Within r2SCAN on r2SCAN+rVV10 geometries, the reaction Si-C + HCl → Si-Cl + H-C of one molecule with one Si-C bond in SiCO glass without hydrogen (carbon content 9 at.%, represented by Si$_{42}$C$_{10}$O$_{64}$) (for a single site chosen for its low-energy transition state, bond length 1.88 Å, the Si under attack bound to 2 O and 2 C and the departing C to 4 Si, Si–C–Si angles to the bond 87°, 109° and 139°) (remark: barely checked against measurements; the glass is a bond-switching model; probably about 0.2 eV too low, to judge by coupled cluster on molecules) is found to have a reaction barrier measured from the free molecule and the empty glass of 1.64 eV and a ΔE‡ relative to the molecule's lowest minimum beside the bond of 1.83 eV.
Within RPBE//r2SCAN+rVV10, the etch step (*Si)2(*SiCl)SiCl + Cl(g) → (*Si)(*SiCl)SiCl2 + *Si• (Cl• breaking the Si-Si back bond; biaxially strained by -2%) on dimer-reconstructed Si(100)-(2×1) surface with each dimer atom capped by one Cl (surface area of 1.14 nm² per cell) (remark: r2SCAN+rVV10 missed its lab check on barriers; a barrierless path may exist; a lower path may exist; semilocal DFT tends to lower or remove radicals' barriers; the saddle may be that of another motion; without the halogen atom's spin-orbit coupling) is found to have a transition state energy with respect to the separated reactants of 0.32 eV.
The reaction NH3(g) → NH2* + H* (dissociative adsorption) at two neighbouring top atoms (bare C and bare C) on otherwise H-terminated diamond (111) surface (A = 0.88 nm² per surface cell) was studied in RPBE//r2SCAN+rVV10 (remark: r2SCAN+rVV10 missed its lab check on barriers; a spin crossing wasn't calculated; a structure isn't fully relaxed; its electronic state is in doubt), where its E$_{TS}$ relative to separated reactants equals 0.62 eV.
The reaction Si-Si + CH3OH → Si-OCH3 + H-Si of one molecule with one Si-Si bond in silicon (amorphous, hydrogenated, 10 at.% H, cell formula H$_{12}$Si$_{108}$) (at one 2.45 Å bond picked for a low transition state, with the attacked Si bonded to 1 H and 3 Si, and the leaving Si to 4 Si at angles of 109°, 119° and 122° to the bond) was studied in PBE0-D3(BJ) on r2SCAN+rVV10 geometries (remark: barely checked against measurements; a learned potential made the glass; some cells of the glass have a lower form; probably about 0.2 eV too low, to judge by coupled cluster on molecules), where its reaction barrier measured from the free molecule and the empty glass equals 0.46 eV.
The reaction Si-O + NH3 → Si-NH2 + H-O of one molecule with one Si-O bond in Zn$_{2}$SiO$_{4}$ in non-crystalline form (one typical bond, r(Si–O) = 1.64 Å, CN(attacked Si) = 4 O, CN(leaving O) = 1 Si + 2 Zn, θ at O = 121°, 125° relative to the bond) was studied in PBE0-D3(BJ) on r2SCAN+rVV10 geometries (remark: barely checked against measurements; a learned potential made the glass; other bonds change too; probably about 0.2 eV too low, to judge by coupled cluster on molecules; the search is unsure in glasses with a metal; the highest of 2 saddles; a higher saddle may lie on the way), where its reaction barrier measured from the free molecule and the empty glass equals 2.13 eV.
The reaction Ge-Ge + HCl → Ge-Cl + H-Ge of one molecule with one Ge-Ge bond in amorphous GeSe (mean over 3 typical bonds) was studied in r2SCAN on r2SCAN+rVV10 geometries (remark: barely checked against measurements; a learned potential made the glass; probably about 0.2 eV too low, to judge by coupled cluster on molecules; many such bonds gave no path; at some sites a higher saddle may lie on the way), where its reaction barrier measured from the free molecule and the empty glass equals 2.00 eV and its ΔE‡ relative to the molecule's lowest minimum beside the bond equals 1.48 eV.
Within RPBE//r2SCAN+rVV10, the reaction O-SiH(NMe2)2* + OH → O-SiH(NMe2)(OH)* + NMe2 (ligand's substitution by a radical; following O-H* + SiH(NMe2)3 → O-SiH(NMe2)2* + HNMe2; the grafted Si is bonded to one O of the surface) on hydroxylated α-cristobalite SiO$_{2}$(101) (single silanols, 4.9 OH/nm²) (in-plane supercell area of 1.63 nm²) (remark: not checked against measurements; a higher saddle may lie on the way) is found to have a TS energy relative to isolated reactants of -1.28 eV, a ΔE‡_rev (adsorbed products → TS) of 0.74 eV and a maximum rise in energy from any state to a later one on the full reaction and desorption profile of 0.24 eV.
Within rev-vdW-DF2 on r2SCAN+rVV10 geometries, the reaction Ta-O + H2S → Ta-SH + H-O of one molecule with one Ta-O bond in Ta$_{2}$O$_{5}$ in non-crystalline form (one typical bond, r = 2.02 Å, θ(Ta–O–Ta) = 167°, nearest neighbors of attacked Ta: 6 O, of leaving O: 2 Ta) (remark: barely checked against measurements; a learned potential made the glass; probably about 0.2 eV too low, to judge by coupled cluster on molecules; the search is unsure in glasses with a metal; the attacked bond doesn't fully break) is found to have a reaction barrier measured from the free molecule and the empty glass of 2.51 eV.
The reaction Si-H + HBr → Si-Br + H2 of one molecule with one Si-H bond in Si$_{46}$N$_{32}$C$_{26}$H$_{28}$ model of a-SiCN:H at 21 at% H (minimum from a search over such bonds) was studied in r2SCAN on r2SCAN+rVV10 geometries (remark: barely checked against measurements; the glass is a bond-switching model; this glass's gap and easiest reactions may be those of defects; probably about 0.2 eV too low, to judge by coupled cluster on molecules; the molecule may have easier ways to react), where its reaction barrier measured from the free molecule and the empty glass equals 0.45 eV.
The reaction W-O + NH3 → W-NH2 + H-O of one molecule with one W-O bond in amorphous WO3 (at one 1.83 Å bond picked for a low product, with the attacked W bonded to 6 O, and the leaving O to 2 W at an angle of 112° to the bond) was studied in PBE0-D3(BJ) on r2SCAN+rVV10 geometries (remark: barely checked against measurements; a learned potential made the glass; other bonds change too; its cells are open ones, with large voids; probably about 0.2 eV too low, to judge by coupled cluster on molecules; the search is unsure in glasses with a metal; the attacked bond doesn't fully break), where its reaction barrier measured from the free molecule and the empty glass equals 0.26 eV and its ΔE‡ relative to the molecule's lowest minimum beside the bond equals 1.28 eV.
The reaction Si-O + CH3OH → Si-OCH3 + H-O of one molecule with one Si-O bond in Si$_{22}$C$_{22}$O$_{33}$H$_{66}$ model of organosilicate glass (SiCOH) with a methyl-to-silicon ratio of 1 (minimum from a search over such bonds) was studied in rev-vdW-DF2 on r2SCAN+rVV10 geometries (remark: barely checked against measurements; the glass is a bond-switching model; probably about 0.2 eV too low, to judge by coupled cluster on molecules), where its reaction barrier measured from the free molecule and the empty glass equals 0.94 eV.
The etch step (*N)3Si(NH2) + HF(g) + H2O(g) → (*N)3SiF + H2O(g) + NH3(g) (HF replacing NH2, with H2O as the proton's relay) on NH$_{2}$/NH-terminated β-Si$_{3}$N$_{4}$(10$\bar{1}$0) (4.5 NH$_{2}$/nm², 4.5 NH/nm²) (simulation cell of 1.32 nm²) was studied in HSE06-D3(BJ)//r2SCAN+rVV10 (remark: r2SCAN+rVV10 missed its lab check on barriers), where its TS energy relative to isolated reactants equals -0.75 eV and its ΔE‡_rev (adsorbed products → TS) equals 1.15 eV.
Within r2SCAN on r2SCAN+rVV10 geometries, the reaction P=O + H2 → P(H)-OH of one molecule with one P=O bond in phosphosilicate glass (P/Si molar ratio 0.125, simulated as Si$_{32}$P$_{4}$O$_{74}$) (one typical 1.45 Å bond, attacked P center with r_P–O = 1.45/1.55/1.58/1.58 Å, O of P=O coordinated by 1 P) (remark: barely checked against measurements; the glass is a bond-switching model; probably about 0.2 eV too low, to judge by coupled cluster on molecules) is found to have a reaction barrier measured from the free molecule and the empty glass of 2.29 eV and a ΔE‡ relative to the molecule's lowest minimum beside the bond of 2.33 eV.
Within rev-vdW-DF2//r2SCAN+rVV10, the etch step (*Ge)GeBr3 + Br(g) → *Ge• + GeBr4(g) (Br• breaking the last Ge-Ge back bond; once the site has reacted with 2 HBr) on Ge(111), with one H on each top Ge atom (1.25 nm² cell) (remark: r2SCAN+rVV10 missed its lab check on barriers; a barrierless path may exist; its electronic state is in doubt; semilocal DFT tends to lower or remove radicals' barriers; without the halogen atom's spin-orbit coupling) is found to have a transition state energy with respect to the separated reactants of -0.14 eV.
Within PBE0-D3(BJ) on r2SCAN+rVV10 geometries, the reaction Si-N + CH3OH → Si-OCH3 + H-N of one molecule with one Si-N bond in Si$_{2}$N$_{2}$O in non-crystalline form (one typical site, r(Si–N) = 1.69 Å, CN of attacked Si = 1 O + 3 N, CN of leaving N = 3 Si, θ(Si–N–Si) = 90°, 156° from the reacting bond) (remark: barely checked against measurements; a learned potential made the glass; probably about 0.2 eV too low, to judge by coupled cluster on molecules; the attacked bond doesn't fully break) is found to have a reaction barrier measured from the free molecule and the empty glass of 3.07 eV.
Within r2SCAN+rVV10, the reaction Al-O + H2 → Al-H + H-O of one molecule with one Al-O bond in LaAlO$_{3}$ in non-crystalline form (3-bond average, typical sites) (remark: barely checked against measurements; a learned potential made the glass; probably about 0.2 eV too low, to judge by coupled cluster on molecules; the search is unsure in glasses with a metal; many such bonds gave no path; at some sites the attacked bond doesn't fully break) is found to have a reaction barrier measured from the free molecule and the empty glass of 2.26 eV.
Within r2SCAN+rVV10, the reaction Sr-O + NH3 → Sr-NH2 + H-O of one molecule with one Sr-O bond in SrTiO$_{3}$ in non-crystalline form (minimum from a search over such bonds) (remark: barely checked against measurements; a learned potential made the glass; probably about 0.2 eV too low, to judge by coupled cluster on molecules; the search is unsure in glasses with a metal; the attacked bond doesn't fully break) is found to have a reaction barrier measured from the free molecule and the empty glass of 0.17 eV.
Within rev-vdW-DF2 on r2SCAN+rVV10 geometries, the reaction Si-F + H2S → Si-SH + HF of one molecule with one Si-F bond in amorphous Si$_{36}$F$_{8}$O$_{68}$ representing fluorosilicate glass (SiOF) with 7 at.% F (one bond (1.58 Å) selected as representative, nearest neighbors of the attacked Si: F 1.58 Å, O 1.60 Å, O 1.60 Å, O 1.62 Å, leaving F bonded to 1 Si) (remark: barely checked against measurements; the glass is a bond-switching model; probably about 0.2 eV too low, to judge by coupled cluster on molecules) is found to have a reaction barrier measured from the free molecule and the empty glass of 1.61 eV and a ΔE‡ relative to the molecule's lowest minimum beside the bond of 2.06 eV.
Within r2SCAN+rVV10, the reaction Si-C + CH3OH → Si-OCH3 + H-C of one molecule with one Si-C bond in amorphous SiBCN with 8% H (modelled as Si28B24N54C8H10) (lowest found in a search over such bonds) (remark: barely checked against measurements; the glass is a bond-switching model; this glass's gap and easiest reactions may be those of defects; probably about 0.2 eV too low, to judge by coupled cluster on molecules; the molecule may have easier ways to react; the attacked bond doesn't fully break) is found to have a reaction barrier measured from the free molecule and the empty glass of -0.08 eV.
The reaction Ge-Se + H2O → Ge-OH + H-Se of one molecule with one Ge-Se bond in GeSe$_{2}$ in non-crystalline form (one scissile bond of 2.41 Å selected for a low-lying transition state, with 4 Se around the target Ge and 2 Ge around the leaving Se, whose other bond is at 108° to it) was studied in r2SCAN on r2SCAN+rVV10 geometries (remark: barely checked against measurements; a learned potential made the glass; probably about 0.2 eV too low, to judge by coupled cluster on molecules; the highest of 2 saddles), where its reaction barrier measured from the free molecule and the empty glass equals 0.41 eV and its ΔE‡ relative to the molecule's lowest minimum beside the bond equals 0.67 eV.
The reaction Hf-O + NH3 → Hf-NH2 + H-O of one molecule with one Hf-O bond in amorphous La2Hf2O7 (at one 1.99 Å bond picked for a low product, with the attacked Hf bonded to 5 O, and the leaving O to 2 Hf and 2 La at angles of 95°, 124° and 127° to the bond) was studied in r2SCAN on r2SCAN+rVV10 geometries (remark: barely checked against measurements; a learned potential made the glass; other bonds change too; probably about 0.2 eV too low, to judge by coupled cluster on molecules; the search is unsure in glasses with a metal; the attacked bond doesn't fully break; a higher saddle may lie on the way), where its reaction barrier measured from the free molecule and the empty glass equals 1.22 eV.
Within PBE0-D3(BJ) on r2SCAN+rVV10 geometries, the reaction Ga-O + H2O → Ga-OH + H-O of one molecule with one Ga-O bond in amorphous InGaZnO4 (at one 1.87 Å bond picked as typical, with the attacked Ga bonded to 5 O, and the leaving O to 1 Ga, 2 Zn and 1 In at angles of 103°, 106° and 131° to the bond) (remark: barely checked against measurements; a learned potential made the glass; other bonds change too; probably about 0.2 eV too low, to judge by coupled cluster on molecules; the search is unsure in glasses with a metal; the attacked bond doesn't fully break) is found to have a reaction barrier measured from the free molecule and the empty glass of 0.93 eV.
Within PBE0-D3(BJ) on r2SCAN+rVV10 geometries, the reaction Si-O + H2S → Si-SH + H-O of one molecule with one Si-O bond in organosilicate glass (SiCOH) with one methyl group to three Si (modelled as Si30C10O55H30) (at one 1.6 Å bond picked as typical, with the attacked Si bonded to 4 O, and the leaving O to 2 Si at an angle of 145° to the bond) (remark: barely checked against measurements; the glass is a bond-switching model; probably about 0.2 eV too low, to judge by coupled cluster on molecules) is found to have a reaction barrier measured from the free molecule and the empty glass of 2.44 eV and a ΔE‡ relative to the molecule's lowest minimum beside the bond of 2.80 eV.
Within r2SCAN+rVV10, the reaction Si-C + CH3OH → Si-OCH3 + H-C of one molecule with one Si-C bond in amorphous SiOCN containing 11 atomic percent hydrogen (modeled as Si$_{40}$O$_{40}$N$_{18}$C$_{10}$H$_{14}$) (minimum from a search over such bonds) (remark: barely checked against measurements; the glass is a bond-switching model; probably about 0.2 eV too low, to judge by coupled cluster on molecules) is found to have a reaction barrier measured from the free molecule and the empty glass of 0.37 eV.
Within r2SCAN+rVV10, the reaction Si-O + CH3OH → Si-OCH3 + H-O of one molecule with one Si-O bond in BPSG (Si$_{28}$B$_{6}$P$_{4}$O$_{75}$ model, Si:B:P = 14:3:2) (one typical bond, r = 1.62 Å, θ(Si–O–Si) = 143°, nearest neighbors of attacked Si: 4 O, of leaving O: 2 Si) (remark: barely checked against measurements; the glass is a bond-switching model; probably about 0.2 eV too low, to judge by coupled cluster on molecules) is found to have a reaction barrier measured from the free molecule and the empty glass of 1.56 eV and a ΔE‡ relative to the molecule's lowest minimum beside the bond of 1.54 eV.
The reaction Si-O + NH3 → Si-NH2 + H-O of one molecule with one Si-O bond in Hf$_{2}$Si$_{2}$O$_{5}$N$_{2}$ in non-crystalline form (minimum from a search over such bonds) was studied in r2SCAN on r2SCAN+rVV10 geometries (remark: barely checked against measurements; a learned potential made the glass; probably about 0.2 eV too low, to judge by coupled cluster on molecules; the search is unsure in glasses with a metal), where its reaction barrier measured from the free molecule and the empty glass equals 0.79 eV.
The reaction Ti-O + NH3 → Ti-NH2 + H-O of one molecule with one Ti-O bond in TiSi$_{2}$O$_{6}$ in non-crystalline form (3-bond average, typical sites) was studied in PBE0-D3(BJ) on r2SCAN+rVV10 geometries (remark: barely checked against measurements; a learned potential made the glass; probably about 0.2 eV too low, to judge by coupled cluster on molecules; the search is unsure in glasses with a metal; at some sites the attacked bond doesn't fully break; at some sites a higher saddle may lie on the way), where its reaction barrier measured from the free molecule and the empty glass equals 1.02 eV.
The reaction Sn-O + NH3 → Sn-NH2 + H-O of one molecule with one Sn-O bond in SnO$_{2}$ in non-crystalline form (at a typical 2.06 Å bond making Sn–O–Sn angles of 119° and 131°, target Sn bonded to 5 O, leaving O to 3 Sn) was studied in rev-vdW-DF2 on r2SCAN+rVV10 geometries (remark: barely checked against measurements; a learned potential made the glass; other bonds change too; probably about 0.2 eV too low, to judge by coupled cluster on molecules; the search is unsure in glasses with a metal), where its reaction barrier measured from the free molecule and the empty glass equals 2.84 eV and its ΔE‡ relative to the molecule's lowest minimum beside the bond equals 0.70 eV.
The reaction Na-O + NH3 → Na-NH2 + H-O of one molecule with one Na-O bond in amorphous Na2Si2O5 (at one 2.33 Å bond picked as typical, with the attacked Na bonded to 5 O, and the leaving O to 1 Si and 3 Na at angles of 94°, 101° and 113° to the bond) was studied in PBE0-D3(BJ) on r2SCAN+rVV10 geometries (remark: barely checked against measurements; a learned potential made the glass; other bonds change too; probably about 0.2 eV too low, to judge by coupled cluster on molecules; the search is unsure in glasses with a metal; the attacked bond doesn't fully break), where its reaction barrier measured from the free molecule and the empty glass equals 1.83 eV and its ΔE‡ relative to the molecule's lowest minimum beside the bond equals 2.19 eV.